La3GaO (space group R-3m), S_O, substituted fraction x = 1/7 | DFT (LDA) (remark: doubtful: it includes the strain energy of another functional's geometry) | substitution energy: 3.6 eV
Li2LaYTe4 (space group P2/m), Na substituting for Li (site 2 of 2), 1 in 8 | DFT (LDA) (remark: doubtful: it includes the strain energy of another functional's geometry) | substitution energy: 0.1 eV
MgCdSi2P4 (space group I-4), Ge_Si (site 1 of 2), substituted fraction x = 1/8 | N12 | substitution energy: 0.4 eV
CsLi2YBr6 (space group P1), Zn_Li (site 2 of 2), substituted fraction x = 1/6 | DFT (LDA) (remark: doubtful: it includes the strain energy of another functional's geometry) | substitution energy: 3.8 eV
Pt9In2Bi (space group P4/mmm), Sn_Bi, substituted fraction x = 1/4 | DFT (PBEsol) | substitution energy: -1.5 eV
α-silver gallium oxide, H_O, substituted fraction x = 1/14 | PBEsol+D3(BJ) (remark: doubtful: it includes the strain energy of another functional's geometry) | substitution energy: 4.0 eV
Zr5Pb3Sn (space group P6_3/mcm), In_Sn, substituted fraction x = 1/4 | DFT (PBEsol) | substitution energy: 0.5 eV
BeGePAs (space group I2_12_12_1), Si_P, substituted fraction x = 1/16 | PET-OMat-S (machine-learned potential) | substitution energy: 1.3 eV